First-principles data

rhombohedral ordered AlAs0.5Sb0.5 (R3m), (11-20) surface, 8.5 Å film by DFT (PBEsol) (remark: doubtful: it includes the strain energy of another functional's geometry) -> specific surface energy 0.6 J m⁻²
Na3LiAgCl3Br2 (Imm2) by DFT (PBEsol) -> static k value 13
HfSn2SSe5 (Cm) by PBE+D3(BJ) -> heat of formation -0.7 eV/atom
rhombohedral ordered InAs0.5Sb0.5 (R-3m), (11-20) surface, 8.3 Å film by DFT (PBE) -> nearest-neighbor distance averaged over all atoms 2.813 Å, geometric slab thickness excluding atomic radii 6.456 Å, minimum nearest-neighbour distance 2.727 Å
tetragonal Pb4SnSe5 (I4/mmm), (100) surface, 8.6 Å film by r²SCAN+rVV10 -> electron affinity χ 3.6 eV
CuPt-type In0.5Ga0.5As, (11-20) surface, 4.2 Å film by PBE+D3 (remark: doubtful: it includes the strain energy of another functional's geometry) -> specific surface energy 0.5 J m⁻²
α-Pb3SO6, 2D slab, 1 layer by DFT (r2SCAN) -> electron affinity χ 3.1 eV
indium(I) iodide, (010)-oriented film, about 12 Å thick, with K for the outermost In by DFT (PBEsol) -> ionization energy 3.5 eV
1T-TiSe2 (P-3m1), sheet, 2 layers by DFT (LDA) -> density of states within about 0.2 eV of the Fermi energy 0.300 states/eV per atom
rhombohedral Be3ZnS2Se2 (R3m), (11-20) surface, 3.6 Å film by hybrid DFT (HSE06) -> calculated bandgap energy 4.7 eV
trigonal ordered HgSe0.5Te0.5 (P3m1), (11-20) surface, 8.9 Å film by DFT (PBEsol) -> electron affinity χ 4.5 eV
monoclinic HfZrS3Te (Cm), 2D slab, 3 layers by DFT (r2SCAN) (remark: doubtful: the smearing may have much effect on the result) -> ionization energy 5.2 eV